Computed values

Na₃La₂(BO₃)₃ [Amm2] by r2SCAN meta-GGA => electronic permittivity 3.01, ionic permittivity 9.12, refractive index 1.74, birefringence 0.026, reflectance below the gap 0.072, electronic polarisability 20.4 Å³ per formula unit